DFT results

Mn2Fe4PdNi5 (space group No. 25) by PET-OMat-S (machine-learned potential) => lowest optical phonon at the zone centre (negative if imaginary) 44.04 cm⁻¹
NbB4 (space group No. 71) by DFT-HSE06 => lowest optical phonon at the zone centre (negative if imaginary) 316.5 cm⁻¹
RaIrPdSe6 (space group No. 187) by PET-MAD-S 1.6 (machine-learned potential) (remark: doubtful: it relaxed to a cell whose proportions differ from the given one's by over 8%) => lowest optical phonon at the zone centre (negative if imaginary) -49.12 cm⁻¹
NiPd2CuSn4 (space group C2/m) by SevenNet-l3i5 (machine-learned potential) => lowest optical phonon at the zone centre (negative if imaginary) 50.28 cm⁻¹
Ba4SbAsBr2 (space group No. 119) by DFT-PBEsol => lowest optical phonon at the zone centre (negative if imaginary) 44.07 cm⁻¹
InYO2 (space group No. 66) by MACE-MPA-0 (machine-learned potential) => lowest optical phonon at the zone centre (negative if imaginary) -188.8 cm⁻¹
Sc4FeCo3 (space group No. 123) by SevenNet-l3i5 (machine-learned potential) => lowest optical phonon at the zone centre (negative if imaginary) 54.31 cm⁻¹
Sc2AlSi2 (space group Immm) by DFT-HSE06 => lowest optical phonon at the zone centre (negative if imaginary) 166.5 cm⁻¹
Cs2PdIClBr2 (space group No. 6) by DFT-PBEsol => lowest optical phonon at the zone centre (negative if imaginary) 45.02 cm⁻¹
Sn5C4O (space group No. 166) by DFT-PBEsol => lowest optical phonon at the zone centre (negative if imaginary) -64.59 cm⁻¹
TaNiGa2 (space group No. 123) by DFT-PBEsol => lowest optical phonon at the zone centre (negative if imaginary) 96.35 cm⁻¹
Ru2Pt7 (space group No. 162) by DFT-PBEsol => lowest optical phonon at the zone centre (negative if imaginary) 76.52 cm⁻¹
Cd3Be2S3Te2 (space group No. 119) by PET-OMAD-S (machine-learned potential) => lowest optical phonon at the zone centre (negative if imaginary) 39.73 cm⁻¹
Hf2TaTiCr8 (space group No. 115) by MACE-MPA-0 (machine-learned potential) => lowest optical phonon at the zone centre (negative if imaginary) 90.49 cm⁻¹
C11H7AuIN (space group No. 2), at 4 GPa by rVV10 (remark: doubtful: the cell isn't fully relaxed) => lowest optical phonon at the zone centre (negative if imaginary) 29.58 cm⁻¹
C8H6I4 (space group P-1) by rVV10 => lowest optical phonon at the zone centre (negative if imaginary) 28.14 cm⁻¹
Ca2RuCoSn4 (space group No. 38) by DFT-PBEsol => lowest optical phonon at the zone centre (negative if imaginary) 71.61 cm⁻¹
SnSSe (space group No. 186), +3% biaxial strain in the (0001) plane, other dimensions held by PET-OMat-S+D3(BJ) (machine-learned potential) => lowest optical phonon at the zone centre (negative if imaginary) 21.22 cm⁻¹
MnNb2O6 (space group No. 136) by DFT-PBEsol => lowest optical phonon at the zone centre (negative if imaginary) -57.08 cm⁻¹
Zn5Cu (space group P4/mmm) by DFT-PBEsol => lowest optical phonon at the zone centre (negative if imaginary) 60.87 cm⁻¹
KVN2 (space group No. 227) by SG4 => lowest optical phonon at the zone centre (negative if imaginary) -145.2 cm⁻¹, birefringence (extraordinary less ordinary index) 0.000
LaPdPb2 (space group No. 63) by DFT-HSE06 => lowest optical phonon at the zone centre (negative if imaginary) -37.31 cm⁻¹
InB6As3Sb4 (space group No. 160) by MACE-MPA-0 (machine-learned potential) => lowest optical phonon at the zone centre (negative if imaginary) 21.56 cm⁻¹
SrPdTl (space group No. 189) by DFT-PBEsol => lowest optical phonon at the zone centre (negative if imaginary) 56.66 cm⁻¹